Computed values

With DFT (LDA), we obtain for Ta6GaSb [Pm-3] a DOS near EF (about ±0.2 eV) of 1.191 states/eV per atom. With vdW-DF3-opt1, we obtain for TaMoPt₄ [Pmmm] a DOS near EF (about ±0.2 eV) of 0.588 states/eV per atom. With DFT (LDA), we obtain for CaCuBN [P4/nmm] a DOS near EF (about ±0.2 eV) of 0.253 states/eV per atom. With DFT-HSE06, we obtain for TaNbMoPd [F4̄3m] a DOS near EF (about ±0.2 eV) of 0.893 states/eV per atom and a Fermi velocity averaged over the Fermi surface of 4.020 10⁵ m/s. Calculations on HfAg₂Zn [Fm3̄m] with SCAN yield a DOS near EF (about ±0.2 eV) of 0.337 states/eV per atom and a Fermi velocity averaged over the Fermi surface of 6.700 10⁵ m/s. Calculations on MgTaPt₂ [P4/mmm] with DFT-r2SCAN yield a DOS near EF (about ±0.2 eV) of 0.367 states/eV per atom, a Fermi velocity averaged over the Fermi surface of 6.678 10⁵ m/s, a direction-averaged Drude plasma frequency of 5.819 eV, an in-plane Drude plasma frequency of 5.605 eV, a Drude plasma frequency for light polarized along c of 6.227 eV and a direction-averaged ρλ of 12.00 10⁻¹⁶ Ω m². With TM, we obtain for Pt₂MgGa [P4/mmm] (lattice fixed to that of Pt₂AgGa) a DOS near EF (about ±0.2 eV) of 0.245 states/eV per atom and a Fermi velocity averaged over the Fermi surface of 8.803 10⁵ m/s. With vdW-DF-C09, we obtain for LaAl [Pm3̄m] a DOS near EF (about ±0.2 eV) of 0.462 states/eV per atom and a Fermi velocity averaged over the Fermi surface of 4.026 10⁵ m/s. With rSCAN, we obtain for Ni₃ZnSi₂ [P6/mmm] a DOS near EF (about ±0.2 eV) of 0.426 states/eV per atom. With DFT-HSE06, we obtain for ZrTe [P-6m2] (-0.75% uniaxial strain along [11-20]) a DOS near EF (about ±0.2 eV) of 0.092 states/eV per atom, an elastic strain energy of 0.404 meV/atom and a uniaxial stress σ (positive in tension) of -0.772 GPa. Calculations on Nb2SiSb3 [P-4m2] with DFT-PBEsol yield a DOS near EF (about ±0.2 eV) of 0.347 states/eV per atom, a Voigt–Reuss–Hill shear modulus of 61.36 GPa, a polycrystalline Young's modulus (Hill) of 158.5 GPa, an elastic stiffness c11 of 172.1 GPa, an elastic stiffness c12 of 126.5 GPa and an elastic stiffness c13 of 73.74 GPa. Calculations on YVIr₂Al [I4̄m2] with HSEsol yield a DOS near EF (about ±0.2 eV) of 0.904 states/eV per atom. With r2SCAN+SOC, we obtain for NbV₅Sn₂ [P4̄m2] a DOS near EF (about ±0.2 eV) of 1.205 states/eV per atom. With revTPSS, we obtain for Ga₂AsBi [R3m] a DOS near EF (about ±0.2 eV) of 0.103 states/eV per atom. With DFT (LDA), we obtain for RuAg [P4/mmm] a DOS near EF (about ±0.2 eV) of 1.304 states/eV per atom and a Fermi velocity averaged over the Fermi surface of 3.912 10⁵ m/s. With DFT-HSE06, we obtain for C54 titanium disilicide [Fddd] (uniaxial strain ∥ [100]: -1.2%) a DOS near EF (about ±0.2 eV) of 0.288 states/eV per atom, an elastic strain energy of 1.933 meV/atom and a uniaxial stress σ (positive in tension) of -3.797 GPa.